PbZnF6 (space group R-3) was studied in r2SCAN, where its single-crystal elastic constant C15 equals -2.6 GPa.

Within r2SCAN, CNb₂Sb MAX phase is found to have a single-crystal elastic constant C11 of 258 GPa, a single-crystal elastic constant C12 of 112 GPa, a single-crystal elastic constant C13 of 149 GPa, a single-crystal elastic constant C33 of 287 GPa and a single-crystal elastic constant C44 of 118 GPa.

Within r²SCAN+U, CrFeO₁₂V₄ (space group C2) is found to have a single-crystal elastic constant C11 of 119 GPa, a single-crystal elastic constant C12 of 63.9 GPa, a single-crystal elastic constant C13 of 40.3 GPa, a single-crystal elastic constant C22 of 129 GPa, a single-crystal elastic constant C23 of 43.3 GPa and a single-crystal elastic constant C33 of 115 GPa.

Within r2SCAN, CuFeRh₂ (space group P4/mmm) is found to have a single-crystal elastic constant C11 of 270 GPa, a single-crystal elastic constant C12 of 197 GPa, a single-crystal elastic constant C13 of 179 GPa, a single-crystal elastic constant C33 of 244 GPa, a single-crystal elastic constant C44 of 120 GPa and a single-crystal elastic constant C66 of 131 GPa.

Within r2SCAN, CaIn₄Rh₂Sr (space group Amm2) is found to have a single-crystal elastic constant C11 of 99.4 GPa, a single-crystal elastic constant C12 of 76.9 GPa, a single-crystal elastic constant C13 of 38.7 GPa, a single-crystal elastic constant C22 of 95.8 GPa, a single-crystal elastic constant C23 of 42.6 GPa and a single-crystal elastic constant C33 of 77.1 GPa.

Na(ClO2)F2 (space group Cmcm) was studied in r2SCAN, where its single-crystal elastic constant C11 equals 91.4 GPa, its single-crystal elastic constant C12 equals 5.0 GPa, its single-crystal elastic constant C13 equals 26.8 GPa, its single-crystal elastic constant C22 equals 27.9 GPa, its single-crystal elastic constant C23 equals 10.9 GPa and its single-crystal elastic constant C33 equals 42.3 GPa.

CuSe₃Ta (space group Pnma) was studied in r2SCAN, where its single-crystal elastic constant C44 equals 19.6 GPa, its single-crystal elastic constant C55 equals 31.8 GPa and its single-crystal elastic constant C66 equals 22.4 GPa.

Within r2SCAN, Ru₅ScY₄ (space group P4/mmm) is found to have a single-crystal elastic constant C11 of 222 GPa, a single-crystal elastic constant C12 of 72.9 GPa, a single-crystal elastic constant C13 of 73.7 GPa, a single-crystal elastic constant C33 of 225 GPa, a single-crystal elastic constant C44 of 37.3 GPa and a single-crystal elastic constant C66 of 37.6 GPa.